Computed values

| formula | space group | system | theory | remark | result |
|---|---|---|---|---|---|
| HgCd₂SeS₂ | Cmc2₁ | (110) surface, terminated by HgCdSeS over Cd₂S₂, from the bulk band edges | HSE06 | - | CBM depth below vacuum 4.90 eV |
| Cu2FeSnSe4 | I-42m | (001) surface, ending in half a plane of Cu over 2 Se | r2SCAN | - | surface energy σ 0.33 J m⁻² |
| Mg₂SiSe₄ | Pnma | Al on the Mg site, site 4a at 0 0 0, in the growth that favours it most | r2SCAN with HSE06 band edges | further charges may be stable | ΔHf (EF = E_VBM + Eg/2) 0.57 eV |
| CdSnAsP | I2₁2₁2₁ | Sn-site vacancy | r2SCAN+rVV10 with HSE06 band edges | - | (0/+2) thermodynamic transition level above the valence band edge 0.00 eV; (0/+2) thermodynamic transition level below the conduction band edge 0.74 eV |